Simulation summary

an O vacancy near the interface of amorphous HfO2 on amorphous InGa3Zn2O8, 2.6 Å into the amorphous InGa3Zn2O8 from interface 2, at a site bonded to 1 Ga + 1 In + 1 Zn
functional: r²SCAN
remark: one site in one model; shallow levels aren't counted; a lower structure may be missing
q for E_VBM ≤ E_F ≤ E_CBM in a-InGa3Zn2O8: 2 e